DFT results

* Al5IrTi (No. 123), neutral vacancy on the aluminum sublattice (VAl) (12-fold site), 28-atom cell: DFT (r2SCAN) density of states within about 0.4 eV of the Fermi level 0.377 states/eV per atom